Within DFT (r2SCAN), H interstitial in amorphous Ga2O3 (q = -1, H–Ga = 1.52 Å, nearest O at 2.38 Å from H) (remark: a learned potential made the glass; this method's wavenumbers just missed their lab check) is found to have a highest harmonic vibrational frequency of H of 2121 cm-1 and a net charge on H by Bader partitioning of -0.35 e.
the gas-phase reaction BH2(NCO) → BH2 + NCO was studied in r2SCAN-D4//PBE0-D3(BJ) (remark: not checked against measurements), where its DH_298 (bond dissociation enthalpy) equals 559.2 kJ mol⁻¹.
the reaction cyclo[C(C(C)(CH3))CHCHC(CO)CHCH]* → cyclo[C(C(C)(CH3))CHCHC(C)CHCH]* + O* on Ru(10-11) was studied in r2SCAN+rVV10//rev-vdW-DF2 (remark: the same calculation in rev-vdW-DF2 missed its lab check), where its activation energy from the adsorbed reactant equals 1.14 eV.
the gas-phase dissociation SnF(dmamp)⁻ (rearranged) → SnF⁻ + dmamp (dmamp: 1-dimethylamino-2-methyl-2-propoxo) was studied in ωB97M-V//ωB97X-D3(BJ) (remark: not checked against measurements), where its dissociation energy D_0 equals 3.44 eV.
the gas-phase reaction GeH3(OiPr) → GeH3(OH) + propene was studied in r2SCAN-D4//PBE0-D3(BJ) (remark: not checked against measurements), where its ΔH_298K for the reaction equals 65.3 kJ mol⁻¹.
Within RPBE//rev-vdW-DF2, the reaction Pt(acac)2* → Pt(acac)* + acac* on Pt(111) (acac: acetylacetonate) (remark: this method puts whole depositions too far uphill) is found to have a ΔrE for separately adsorbed species of -0.31 eV.
Within hybrid DFT (HSE06), polar orthorhombic (Pca21) ZrO2 with 6.25% Si on the cation sites, the dopants filling adjacent cation planes in turn, normal to the b axis (no applied stress, Zr30Si2O64 model cell, single-domain crystal, axis convention: 1 the longest axis, 3 parallel to P on the fluorite-referenced branch) (remark: not checked against measurements) is found to have an elastic constant C11 of 278 GPa, an elastic constant C22 of 369 GPa, an elastic constant C33 of 375 GPa, an elastic constant C23 of 132 GPa, an elastic constant C13 of 85 GPa and an elastic constant C12 of 111 GPa.
(dimethylamino)trimethylsilane adsorbed on bare Cu(100) surface (in-plane cell area 1.01 nm²) was studied in r2SCAN+rVV10, where its adsorption-induced change in cell dipole moment, positive with the positive end outward equals 0.68 e Å, its adsorption-induced work function change equals -1.23 eV, its zero-point vibrational energy correction to E_ads equals -0.01 eV and its harmonic-limit adsorption entropy at 250 °C, 1 bar equals -188 J/(mol K).
[SiO(C2H5O2)(OH)2]⁻(aq) (tetrahedral, singlet, ligand bound by 1 alcohol O, protonated at alcohol O; ligand, in any protonation state: ethylene glycol) was studied in B3LYP-D4/C-PCM with no outer waters, where its r(O–H) for the most positive H equals 0.968 Å, its E_ZPE equals 282.2 kJ mol⁻¹ and its silicon coordination number (CN) equals 4.
Within r2SCAN+rVV10//rev-vdW-DF2, the reaction HCO* → CO* + H* on Si-terminated Mo3Si(110) (remark: the same calculation in rev-vdW-DF2 missed its lab check; the saddle is mainly another motion than the bond's breaking) is found to have an activation energy from the adsorbed reactant of 0.55 eV.
rock-salt BaO was studied in DFT (PBEsol) (remark: this method missed its lab check; the soft mode is very sensitive to the pseudopotentials), where its static relative permittivity (at 0 K) equals 109.0.
the gas-phase dissociative electron attachment e⁻ + BCl2(OH) → BCl2⁻ + OH was studied in r2SCAN-D4//ωB97X-D3(BJ) (remark: not checked against measurements), where its thermodynamic threshold energy at 0 K equals 4.94 eV.
Within DFT (r2SCAN), wurtzite-type GaN with boron substituted on 8.33% of the cation sites ((0001) layer under equibiaxial strain of -2%, one Ga44B4N48 special quasi-random cell, domain-wall-free polarity inversion through the h-BN-like layered structure) (remark: the same calculation in r2SCAN+rVV10 missed its lab check; real films switch at far lower fields) is found to have an ideal coercive field from the steepest point of the switching energy profile, forward of 47.7 MV/cm and an Ec,int from the path's maximum slope, backward direction of 48.3 MV/cm.
Within PBE0-D3(BJ) on r2SCAN+rVV10 geometries, one He atom in a-SiN:H with 20 at.% H (Si44N62H26 model) (remark: not checked against measurements; the glass is a bond-switching model) is found to have a dissolution energy at the most favourable site (referenced to the free gas, negative for binding, 5-cell median) of 0.01 eV.
Within DFT (r2SCAN), a Zn atom (bonded to 4 O; 2.66 Å from the defect) at interstitial H (charge -1; as H on metal; nearest metals Ga at 1.6 Å, Ga at 1.8 Å, Ga at 2.6 Å, Zn at 2.7 Å and Zn at 3.4 Å) in amorphous InGaZnO4 of low density (5.24 g/cm³) (remark: such values missed their lab check; a learned potential made the glass; usually not the lowest form at this charge) is found to have a QCC C_Q for Zn-67 of 20.4 MHz and an asymmetry parameter η of the electric field gradient tensor of 0.84.
the gas-phase reaction Te(NCO)2 → Te(NCO) + NCO was studied in a collision-limit estimate on ωB97M(2)//PBE0-D3(BJ) (remark: not checked against measurements), where its upper-limit estimate of log10(k∞ / s⁻¹) at T = 200 °C equals -9.8, its upper-limit estimate of log10(k∞ / s⁻¹) at T = 300 °C equals -5.0 and its upper-limit estimate of log10(k∞ / s⁻¹) at T = 400 °C equals -1.5.